Simulation summary

Sc$_3$CoCu$_2$ [#65], (010) face, 20.2 Å film
functional: r²SCAN
density of electronic states g(E) within roughly 0.2 eV on either side of the Fermi level: 0.609 states/eV per atom
spin polarization near E$_F$: 2.66 %
maximum atom-resolved spin moment: 1.084 μB